{"compound": "AgInSeS", "space_group": "Pm", "method": "MS0", "volume [Å3/atom]": 26.7}
{"compound": "Sc2Se2S", "space_group": "No. 71", "method": "mBEEF", "volume [Å3/atom]": 23.9}
{"compound": "CaLuRh2", "space_group": "Cmmm", "method": "PET-OMAD-S (machine-learned potential)", "volume [Å3/atom]": 18.7}
{"compound": "CuSiSbS", "space_group": "No. 160", "method": "r²SCAN", "volume [Å3/atom]": 21.8}